ScInSn in I4_1/amd, no. 141, (001)-oriented surface
functional: learned potential, on a structure that it relaxed and DFT didn't
MLIP adsorption energy E_ads of H at the MLIP-relaxed geometry: 0.09 eV
MLIP adsorption energy E_ads of N at the MLIP-relaxed geometry: -0.98 eV
E_ads(H) − E_ads(N) (MLIP relaxation and energies): 1.06 eV

NiInGe in R-3m, no. 166, (0001)-oriented surface
functional: PET-MAD, on a structure that it relaxed and DFT didn't
MLIP adsorption energy E_ads of H at the MLIP-relaxed geometry: -0.07 eV
energy of adsorption of CO from a machine-learning force field (MLFF) at the MLFF-relaxed geometry: -0.79 eV
hydrogen adsorption energy minus CO adsorption energy, relaxed and evaluated with a machine-learning interatomic potential: 0.72 eV

TiP4 in C2/c, (021) surface
functional: learned potential, on a structure that it relaxed and DFT didn't
MLIP adsorption energy E_ads of H at the MLIP-relaxed geometry: -0.35 eV
energy of adsorption of OH from a machine-learning force field (MLFF) at the MLFF-relaxed geometry: -1.13 eV
hydrogen adsorption energy minus OH adsorption energy, relaxed and evaluated with a machine-learning interatomic potential: 0.78 eV

LaCuSn in P63/mmc, (10-12) surface
functional: learned potential, on a structure that it relaxed and DFT didn't
MLIP adsorption energy E_ads of H at the MLIP-relaxed geometry: -1.05 eV
MLIP adsorption energy E_ads of C at the MLIP-relaxed geometry: 2.15 eV
energy of adsorption of CH3 from a machine-learning force field (MLFF) at the MLFF-relaxed geometry: -0.28 eV

PaPt2In in Fm-3m, no. 225, (110)-oriented surface
functional: PET-MAD, on a structure that it relaxed and DFT didn't
MLIP adsorption energy E_ads of H at the MLIP-relaxed geometry: -0.11 eV

Er2NiSn6 in Amm2, no. 38, (001)-oriented surface
functional: learned potential, on a structure that it relaxed and DFT didn't
MLIP adsorption energy E_ads of H at the MLIP-relaxed geometry: -0.04 eV
energy of adsorption of CH3 from a machine-learning force field (MLFF) at the MLFF-relaxed geometry: 0.31 eV
hydrogen adsorption energy minus CH3 adsorption energy, relaxed and evaluated with a machine-learning interatomic potential: -0.35 eV

LaRh2P2 in P4/nmm, (100) surface
functional: learned potential, on a structure that it relaxed and DFT didn't
MLIP adsorption energy E_ads of H at the MLIP-relaxed geometry: -0.42 eV
energy of adsorption of CH3 from a machine-learning force field (MLFF) at the MLFF-relaxed geometry: 0.35 eV
hydrogen adsorption energy minus CH3 adsorption energy, relaxed and evaluated with a machine-learning interatomic potential: -0.76 eV

NbNiGe in Pnma, no. 62, (210)-oriented surface
functional: PET-MAD, on a structure that it relaxed and DFT didn't
MLIP adsorption energy E_ads of H at the MLIP-relaxed geometry: -0.81 eV